Computed values

Calculations on the etch step (*Si)3Si• + CF3I(g) → (*Si)3SiI + CF3(g) (the dangling bond taking I from CF3I) on Si(111):F with one F per top Si (surface area of 1.15 nm² per cell) with HSE06-D3(BJ)//r2SCAN+rVV10 with a ωB97M-V cluster correction (remark: not checked against measurements) yield an E_ads of the reactant prior to reaction (more negative = stronger binding) of -0.38 eV, a ΔE (separated reactants → separated products) of -0.66 eV, a reaction energy with products still adsorbed, relative to the separated reactants of -0.77 eV and a desorption energy of the gaseous reaction product of 0.12 eV.

With r2SCAN+rVV10, we obtain for the etch step (*O)2HfF2 + H2O(g) → (*O)HfF2(OH) + *OH (H2O breaking the Hf-O back bond; once the site has reacted with 1 HF; Hf in place of the reacting Si atom; the site also has a dative bond to *OH) on hydroxylated (101) face of α-cristobalite (SiO2) bearing 4.9 Q³ silanols per nm² (simulation cell of 1.63 nm²) (remark: not checked against measurements) an E_ads = E(surface + reactant) − E(surface) − E(reactant) of -1.05 eV and a reaction energy from separated reactants to product of -0.12 eV.

Calculations on the etch step (*Ge)(*GeH)(*Si)Si(OH) + HF(g) → (*Ge)(*Si)SiF(OH) + *GeH2 (HF breaking the Si-Ge dimer bond) on (OH + H)/Si0.5Ge0.5(100) (one Si–OH and one Ge–H per dimer, alternate sides of the row) (reactant geometry at Si: r(Si–O) = 1.66, r(Si–Si) = 2.36, r(Si–Ge) = 2.40 and 2.46 Å, scissile bond 2.46 Å, A_cell = 1.22 nm²) with r2SCAN+rVV10 (remark: not checked against measurements; one random arrangement of the alloy) yield an E_ads = E(surface + reactant) − E(surface) − E(reactant) of -0.67 eV and a reaction energy from separated reactants to product of -1.52 eV.